{"formula": "Pt1 S1 Si1", "sg": "Pca2_1", "xc": "HSE06", "atomic volume [Å3/atom]": 16.1}